DFT results

rMS-RPBEl gives NbTi5C2 [Pm, no. 6] a density of states within about 0.2 eV of the Fermi energy of 0.707 states/eV per atom.
OFR2 predicts that Mo5Hf [Cmmm, no. 65] (using the VMo5 cell parameters) has a density of states within about 0.2 eV of the Fermi energy of 0.445 states/eV per atom.